formula & symmetry & system & theory & remark & result \\
\hline
Rh at the Σ3 (112)[1-10] symmetric tilt grain boundary in bcc Mo & - & one solute atom per 0.73 nm² & r²SCAN & this method missed its lab check & impurity segregation energy from substitutional solution in bulk molybdenum, energetically most favourable site (negative if bound) -0.55 eV \\
corundum (Al$_{2}$O$_{3}$) & - & complex formed by a missing aluminum atom and a magnesium-for-aluminum substitution, ground-state configuration in each charge state & HSE & the pair may not be bound; the supercell may bias an open shell's anisotropy; not checked against measurements & formation energy change ΔE$_{form}$ at the VBM for defect charge -3 and a -1.5% hydrostatic change in cell volume 262 meV; formation energy change ΔE$_{form}$ at the VBM for defect charge -3 and a +1.5% hydrostatic change in cell volume -278 meV; formation enthalpy change of the defect in charge state -3 with -2% equibiaxial strain in the (001) plane, Fermi energy at the valence-band edge 147 meV; formation enthalpy change of the defect in charge state -3 with +2% equibiaxial strain in the (001) plane, Fermi energy at the valence-band edge -941 meV; strain-induced shift in formation energy for the lowest-energy defect orientation, uniaxial stress along [100], -1% strain, q = -3, E$_{F}$ = E$_{VBM}$ 9 meV; strain-induced shift in formation energy for the lowest-energy defect orientation, uniaxial stress along [100], +1% strain, q = -3, E$_{F}$ = E$_{VBM}$ -177 meV \\
GaAlSb$_{2}$ & No. 115 & potassium-for-gallium substitution, ordered phase of the alloy & r2SCAN+rVV10 with HSE06 band edges & a further charge may be stable; a charge may not be stable & max. stable charge state q 0.00 e \\
bare TiN(100) & - & ordered monolayer of the phosphonic acid C6H6F9O3P (R-PO(OH)2 → RPO3H* + ½ H2, R = 1H,1H,2H,2H-perfluorohexyl), 2.8 molecules per nm², 1 per cell & rev-vdW-DF2 & - & number of gauche defects in the tails 0 per cell; mean count of surface attachment bonds 2 per molecule; avg. bond length, adsorbate O to substrate Ti 2.09 Å \\